Task: estimate the r²SCAN with independent particles and HSE06's gap, at long wavelengths result for SnWO4 in P2_13.
Answer: zero-frequency birefringence at the independent-particle level 0.000 and zero-frequency IPA refractive index n(0) 2.06

Task: estimate the r²SCAN with independent particles and optB86b-vdW's gap, at long wavelengths result for Bi(NH2)Se in Immm.
Answer: zero-frequency birefringence at the independent-particle level 4.034 and zero-frequency IPA refractive index n(0) 4.38

Q: What does r²SCAN with independent particles and G0W0's gap, at long wavelengths give for ScAsP4 in P2_1/m?
A: The zero-frequency birefringence at the independent-particle level is 0.238 and the zero-frequency IPA refractive index n(0) is 3.76.

Task: estimate the r²SCAN+rVV10 with independent particles and HSE06's gap, at long wavelengths result for KNb2Cl11 in P-1.
Answer: zero-frequency birefringence at the independent-particle level 0.086 and zero-frequency IPA refractive index n(0) 2.05

Task: estimate the r²SCAN+rVV10 with independent particles and HSE06's gap, at long wavelengths result for Sn2P2Se6 in P21/c.
Answer: zero-frequency birefringence at the independent-particle level 0.083 and zero-frequency IPA refractive index n(0) 3.15